{"formula": "KNa2Ga3Te6", "sg": "C2/m, monoclinic", "xc": "HSE06", "remark": "doubtful: it includes the strain energy of another functional's geometry", "E_mix (ref. NaGaTe2 and KGaTe2, both R-3m) [meV per atom]": 6.026}